With hybrid DFT (HSE06), we obtain for Y₂Zn₂Tl (No. 127) a formation energy of -0.43 eV per atom.
Calculations on CaLaIn₄ (No. 216) with MACE-MPA-0 (machine-learned potential) yield a formation energy of -0.41 eV per atom.